First-principles data

formula; space group; case; theory; remark; result
N at the bcc Mo Σ9 (221)[1-10] symmetric tilt GB; -; one segregated atom for every 0.89 nm² of boundary; r²SCAN; not checked against measurements; surface segregation energy from an interstitial site in bulk Mo, solute at its most stable site on either fracture surface (negative if bound) -2.40 eV
sapphire (aluminum(III) oxide); -; Er_Al defect, uncharged; r²SCAN; -; "shortest Er–O distance around Er (×3) 2.05 Å; stretching force constant between erbium and each of its 3 nearest oxygen atoms 15.6 eV/Å²; distance from Er to each of its 4th through 6th closest O neighbors 2.26 Å; k_stretch(Er–O) for the 4th–6th nearest O 3.9 eV/Å²"
4H-carborundum; -; Ni_Si defect, at a hexagonal (h) Si lattice site, total spin moment 3 μB in the -1 charge state and 2 μB in the -2 charge state; HISS; such values missed their lab check; "vertical emission energy for radiative electron capture at charge state -1 0.98 eV; E_abs for electron photoemission to the conduction band from q = -2 (vertical) 1.66 eV; vertical luminescence energy for valence-band hole capture, initial defect charge -2 2.02 eV; vertical photoionisation energy for hole release from charge state -1 2.70 eV"
the transition state of the gas-phase reaction H2O + cyclo[OSiH2OSiH2OSiH2] → HOSiH2OSiH2OSiH2OH; -; "singlet path; second reactant: a molecular model of a siloxane ring of three Si; surface modeled: silica"; ωB97X-D3(BJ); -; "Si-O distance (forming bond) 1.86 Å; MBO of the forming Si–O bond 0.79"
C–Fe pair (neutral atoms, isolated); -; state: lowest found, energy reference: free atoms; scalar-relativistic LDA; not checked against measurements; interaction energy at a separation of 1.4 Å -5.930 eV
chlorine substituting for oxygen in amorphous InGaZnO4; -; O site originally coordinated by Ga (1.83 Å) and three In (2.11, 2.18 and 2.27 Å); HSE; "a learned potential made the glass; not checked against measurements; one site in one model; the ion has left its site, so it's more like an interstitial near a neutral vacancy; includes a lasting rearrangement of the glass; a lower form of another sort isn't counted"; (1+/1-) CTL below the CBM 0.25 eV
CH4 on W(110) bearing a (2×1) half layer of O at threefold sites; -; intact molecule, surface coverage 0.88 nm^-2; vdW-DF2; not checked against measurements; Ead (negative values indicate attraction to the surface) -0.16 eV
O at the coincidence interface of Ru(0001) with two sheets of graphene; -; one solute atom per 0.82 nm², matched at 13:16 surface cells, rotated by 13.9°, graphene strained by -1% and -1%; r²SCAN+rVV10; "not checked against measurements; an idealized interface, with no sites tried inside the graphene"; EFS^seg, bulk Ru interstitial site to Ru fracture surface (negative if bound) -4.37 eV
reaction Al(iPr-amd)(CH3)2* → Al(iPr-amd)(CH3)* + CH3* on Al/Co-terminated CoAl(110); -; iPr-amd: N,N'-diisopropylacetamidinate; RPBE//rev-vdW-DF2; -; ETS relative to the gas-phase reactant 1.34 eV
the gas-phase dissociative electron attachment e⁻ + PhNO2 → Ph⁻ + NO2; -; parent molecule: nitrobenzene; B2GP-PLYP-D3(BJ)//ωB97X-D3(BJ); not checked against measurements; Eth (thermochemical, 0 K) 2.01 eV
amorphous indium-gallium oxide (1:1 In:Ga); -; O atom (bonded to 1 In and 2 Ga at 1.85 to 2.05 Å), pristine structure from quench run 1; LAK on r²SCAN geometries; "such values missed their lab check; a learned potential made the glass"; ¹⁷O NMR quadrupolar coupling parameter C_Q 5.41 MHz
acetylacetone (enol) adsorbed on Si(110), with one H on each top Si atom; -; coverage 0.80 per nm², intact; r²SCAN+rVV10; "not checked against measurements; at best metastable, as a reacted form is lower in r2SCAN+rVV10"; Ead (negative values indicate attraction to the surface) -0.40 eV
Si0.5Ge0.5(100), with OH on each dimer's Si and H on its Ge, on alternate sides of the row; -; "band of the Si-O stretch of OH bonded to Si (mixed with the bend of OH bonded to Si; motion of the slab's own bonds; the lower in wavenumber of 2 such; 4 modes per cell), 1.2 nm² supercell"; GGA-PBEsol; "not checked against measurements; one random arrangement of the alloy; rough, from few k-points"; infrared intensity per cell, sum of the two in-plane polarizations 560 km/mol
(101) facet of SiO2 (α-cristobalite) terminated by OCH3 at an areal density of 4.9 nm⁻²; -; "band of the Si-O stretch of O bonded to C and Si (mixed with the motion of the slab's own bonds; O-C stretch of CH3 bonded to O; 8 modes per cell), 1.6 nm² supercell"; r²SCAN+rVV10; "not checked against measurements; less sure, as it couples to atoms that were held"; infrared intensity per cell for polarization perpendicular to the surface 180 km/mol
amorphous mixed oxide of indium, gallium and zinc in the atomic proportions 1:1:2; -; "Ga atom (with a share of the trapped electrons; neighbours O at 1.88, 1.92 and 1.92 Å; nearest metal Ga at 2.56 Å; 1.55 Å from the defect) at an O vacancy (charge 0; the missing O was bonded to 1 In and 2 Ga; nearest metals Ga at 1.5 Å, Ga at 1.6 Å, In at 2.3 Å, Zn at 3.1 Å and Ga at 3.4 Å)"; r²SCAN; "such values missed their lab check; a learned potential made the glass"; "⁷¹Ga quadrupole coupling C_Q (eQV_zz/h) -17.8 MHz; quadrupolar asymmetry parameter ηQ 0.57"
β-Si3N4(0001) with a mixed termination of 6.0 OH nm⁻² and 6.0 NH nm⁻²; -; "etch step (*N)SiF3 + HF(g) + H2O(g) → *NH + H2O(g) + SiF4(g) (HF breaking the last Si-N back bond, with H2O as the proton's relay; once the site has reacted with 2 HF), 1.50 nm² supercell"; transition-state theory on rev-vdW-DF2//r²SCAN+rVV10; "r2SCAN+rVV10 missed its lab check on barriers; the surface is metastable, as it has a lower form"; "log10 of the rate constant in s⁻¹ for reaction from the adsorbed state at 25 °C -5.7; log10 of the rate constant in s⁻¹ for reaction from the adsorbed state at 250 °C 1.6; log10 of the rate constant in s⁻¹ for reaction from the adsorbed state at 600 °C 5.6"
HfSi; Pnma; 0.2 at.% excess Hf; r²SCAN + dilute-defect thermodynamics; "this method missed its lab check on diffusion in compounds; a lower path may exist"; "Ea^eff (V_Hf, a axis, 300 °C), formation + migration 8.40 eV; Ea = E_f + Em for diffusion along [100] mediated by Si antisite-vacancy pairs at 300 °C, effective value 15.51 eV; effective diffusion activation energy parallel to a at 300 °C, divacancy mechanism, including formation and migration terms 6.08 eV; Q_eff (E_f + Em) for diffusion via Hf interstitials, ∥ a, 300 °C 7.83 eV"
gas-phase dissociative electron attachment e⁻ + Si(OMe)3(OEt) → Si(OMe)3 + OEt⁻; -; -; r²SCAN-D4//ωB97X-D3(BJ); not checked against measurements; Eth (thermochemical, 0 K) 3.44 eV
free-standing (011) slab of nonpolar orthorhombic (Pbcn) Hf0.5Zr0.5O2 with 5 cation layers; -; hkl relative to a 4.9 Å × 5.7 Å × 5.2 Å cell, alternating Hf and Zr cation planes, unpassivated; one-shot HSE06 on r²SCAN+rVV10 orbitals and geometries; "not checked against measurements; it may have no barrier to the lower form; only metastable; the k-mesh can miss a band edge"; "IP (surface with the higher vacuum level) 7.50 eV; ionisation energy on the lower-vacuum-level side 7.21 eV; electron affinity of the surface with the higher vacuum level 1.89 eV; EA (lower-vacuum-level face) 1.60 eV; theoretical bandgap (counting any surface states) 5.6 eV"
beta-gallium sesquioxide; C2/m, #12; Li_i defect, q = +1, defect density 1×10²⁰ cm⁻³, without phonon-carrier scattering; PBEsol (partly with r²SCAN force constants) + T-matrix and Boltzmann transport; "the same calculation in r2SCAN missed its lab check on dopants that give free carriers; the defect's scattering is probably a little low; the longest shear waves are probably too slow"; mean phonon-defect scattering rate τ⁻¹ at 1 THz from the force-constant perturbation VK alone 0.28 ns⁻¹
layer of adsorbed OH on aluminum-terminated Al3Ta (110); -; 1.4 nm² surface supercell; optB88-vdW//rev-vdW-DF2; "not checked against measurements; the surface itself rearranges; may be far too high, as forms that rebuild the surface were set aside"; average formation energy per adsorbate with respect to H2O and H2 gases, 12.9 adsorbates/nm² -1.59 eV
near-interfacial H_i defect in the a-HfO2/single-layer WSe2 heterostructure; -; 0.4 Å into the monolayer WSe2 from interface 1, bonded to 1 O at charge +1, bonded to 1 Hf at charge -1, Fermi level at the VBM of monolayer WSe2, against H2 molecules; HSE06+D3(BJ); "one site in one model; not checked against measurements"; E_f (q = 0) 1.91 eV
Hf0.5Zr0.5O2:Ge (polar orthorhombic, Pca2_1) with Ge on 3.12% of cation sites and 1.56% of O sites vacant, the vacancies uncompensated; -; σ = 0, single SQS configuration, Zr16Hf15GeO63; GGA-PBEsol; not checked against measurements; "mean static k value at fixed strain 25.7; average high-frequency dielectric constant ε∞ 5.39; κ along the long axis a (static, fixed strain) 24.5; low-frequency dielectric constant along [010], clamped cell 26.6; εc at fixed strain (static, polar axis) 26.1"
gaseous GaMe(dmae)⁺; -; singlet, cation of: (2-dimethylaminoethoxo)(methyl)gallium; ωB97X-D3(BJ); -; "Hirshfeld partial charge on gallium 0.68 e; methyl ligand charge (Hirshfeld) 0.01 e; Hirshfeld charge on the 2-dimethylaminoethoxo ligand 0.31 e"